We ran r2SCAN+rVV10+SOC on Se substituting for S (next to 1 Cd and 3 Hg) in MgCdHg6S8 [P-42m] (1 in 16) (remark: doubtful: it includes the strain energy of another functional's geometry) and found that its substitution energy E_sub is 0.1 eV.
When the Co₃Cu₂Al₂(11-20) surface [R3m, no. 160] (slab thickness = 6.5 Å) is calculated with GGA-PBEsol, the E_vac − E_F is 4.4 eV.
We ran GGA-PBEsol on a neutral N interstitial in CeFe4As12 [Im-3] (34-atom cell, from the pure elements) and found that its defect formation energy is 2.2 eV.
When the neutral point defect Oᵢ in Y₂CN₂O₂ [P6₃/mmc, no. 194] (pure-element reservoirs, 42-atom supercell) is calculated with GGA-PBEsol, the defect formation energy is 0.6 eV.